First-principles data

Mo(110)-(2×1)-O (θ = 1/2, 3-fold hollow sites), surface Mo atom (bonded to 2 O and 10 Mo, and to Si of the adsorbate; 1.1 Å below the adsorbate-free surface's top heavy atom) beside intact adsorbed Si2H6, areal coverage of 0.89 per square nanometer by RPBE ΔSCF on r2SCAN+rVV10 geometries (remark: its lab check passed, but had no case like this; partly dissociated, with a bond stretched by over 18%) -> Mo 3d5/2 binding energy (referenced to the Fermi level, calibrated to one measured line) 228.19 eV, Mo 3d5/2 BE shift from the substrate signal 0.30 eV